Computed values

When a film of trigonal SiO2(10-10) on tetragonal SrCu2O2(100) is calculated with r2SCAN+rVV10 with HSE06 band edges, the band offset VBM(SiO2) − VBM(SrCu2O2) is -3.14 eV and the band offset CBM(SiO2) − CBM(SrCu2O2) is 1.63 eV.